Computed values

compound  symmetry  functional  remark  mixing enthalpy (reference states: Cu and Pt, both in space group Fm-3m) [meV atom⁻¹]
CuPt  #123  PBE  doubtful: it includes the strain energy of another functional's geometry  -123.1